DFT results

Calculations on InAuSb₂ (P4̄m2) with PBEsol+D3(BJ) yield a V/N of 30.3 Å^3/atom.

Calculations on In₂GaAlP₄ (R3m) with DFT-LDA yield a calculated minimum vertical band gap of 0.837 eV.

Calculations on Ga₄Al₂P₃As₃ (P3m1) (+0.5% [112̄0] uniaxial strain) with DFT-LDA yield a reciprocal of the direction-averaged inverse hole effective mass of 0.216 mₑ.

Calculations on RbLi₃O₂ (P3̄m1) with GGA-PBE yield a V/N of 21.0 Å^3/atom.

Calculations on LaSnAlTiO₆ (F4̄3m) with AM05 (remark: doubtful) yield a reciprocal of the direction-averaged inverse hole effective mass of 0.875 mₑ.

With GGA-PBEsol, we obtain for MgCdCu₂O₄ (Pm) (under +1.2% shear between [010] and [100]) a mean distance to the closest neighbouring atom of 1.968 Å, a shortest Mg–neighbor distance in the first coordination shell of 1.975 Å and a longest Mg bond length in the first coordination shell of 1.995 Å.

With GGA-PBE, we obtain for a freestanding sheet of vanadium(IV) oxide a workfunction of 6.85 eV.

With GGA-PBEsol, we obtain for ZrSiC2 (P3m1) a V/N of 13.1 Å^3/atom.

With GGA-PBE, we obtain for stannic sulfide (Pa3̄) a length of lattice vector a of 6.391 Å, a crystallographic density Dx of 4.652 g/cm^3 and a mean distance to the closest neighbouring atom of 2.614 Å. Experimentally, SnS2 (hexagonal, P-3m1) has a density of 4.5 g/cm³.

With PET-MAD-S 1.6 (machine-learned potential), we obtain for Sn2Si3Ge5 (R3m) a formation energy of 0.07 eV per atom.

With GGA-PBE, we obtain for TaVS₅ (Pm) (under 10 GPa pressure) a V/N of 17.7 Å^3/atom.

Calculations on Sn2C3 (R3m) with GGA-PBEsol yield a D(E) averaged from about 0.2 eV below to about 0.2 eV above EF of 0.153 states/eV per atom.